Calculated properties

1. orthorhombic La11Cu4Al9 (Cmmm, No. 65): r²SCAN heat of formation -0.3 eV/atom
2. rhombohedral ZrNb2Fe9 (R-3m, No. 166): r²SCAN heat of formation 0.0 eV/atom
3. CaYAu2In4 (Amm2): r²SCAN heat of formation -0.6 eV/atom
4. hexagonal Pd9Cu3B5 (P-62m, No. 189): r²SCAN heat of formation -0.1 eV/atom
5. CaRhPdAs2 (I-4m2): r²SCAN heat of formation -0.8 eV/atom
6. tetragonal Ba6Au3N2 (I4/mmm, No. 139): r²SCAN heat of formation -0.6 eV/atom
7. tetragonal NpCu2Ge2 (I4/mmm, No. 139): r²SCAN heat of formation -0.5 eV/atom
8. BaSnO3 (Pnma): r²SCAN heat of formation -2.3 eV/atom
9. orthorhombic Y5CoBi2 (Pnma, No. 62): r2SCAN+rVV10 heat of formation -0.6 eV/atom
10. Ca6AuIn5 (Cmmm): r²SCAN heat of formation -0.6 eV/atom
11. orthorhombic CsHg2 (Imma, No. 74): r²SCAN heat of formation -0.3 eV/atom
12. trigonal KAcCr2O8 (P-3m1, No. 164): r²SCAN heat of formation -2.4 eV/atom
13. tetragonal Na5AcBr8 (I-4, No. 82): r2SCAN+rVV10 heat of formation -1.9 eV/atom
14. La2CoGa7 (P-4m2): r²SCAN heat of formation -0.5 eV/atom
15. trigonal Cs3RbCd2H8 (P-3m1, No. 164): r²SCAN heat of formation -0.2 eV/atom
16. Tl2ThPuSe4 (P2/m): r2SCAN+rVV10 heat of formation -1.4 eV/atom
17. La2Cu3Zn2 (Cmcm): r²SCAN heat of formation -0.2 eV/atom
18. cubic Ni3VS4 (P-43m, No. 215): r²SCAN heat of formation -0.7 eV/atom
19. rhombohedral Ba2Rh3Sn (R-3m, No. 166): r²SCAN heat of formation -0.4 eV/atom
20. orthorhombic Rb3InSb2 (Ibam, No. 72): r2SCAN+rVV10 heat of formation -0.6 eV/atom
21. NiInSb (F-43m): r²SCAN heat of formation -0.2 eV/atom
22. orthorhombic CaCu4Ga (Cmmm, No. 65): r²SCAN heat of formation -0.2 eV/atom
23. monoclinic Sr3Ni2Sb4 (C2/m, No. 12): r2SCAN+rVV10 heat of formation -0.8 eV/atom
24. trigonal YbAl2C2 (P-3m1, No. 164): r²SCAN heat of formation -0.4 eV/atom
25. tetragonal MoPd2Ag (P4/mmm, No. 123): r²SCAN heat of formation 0.0 eV/atom
26. rhombohedral CaPdPt2 (R-3m, No. 166): r²SCAN heat of formation -0.8 eV/atom
27. Li6PuO6 (R-3m): r2SCAN+U heat of formation -2.4 eV/atom
28. K2PuO2F4 (C2/m): r²SCAN heat of formation -3.1 eV/atom
29. monoclinic FeSb(PO4)2 (P2_1/m, No. 11): r2SCAN+U+rVV10 heat of formation -2.1 eV/atom
30. orthorhombic ScCo2Si4 (Pnma, No. 62): r²SCAN heat of formation -0.6 eV/atom
31. rhombohedral K4Ce3VO8 (R-3m, No. 166): r2SCAN+U heat of formation -2.7 eV/atom
32. trigonal RaV2F6 (P-31m, No. 162): r2SCAN+U heat of formation -3.3 eV/atom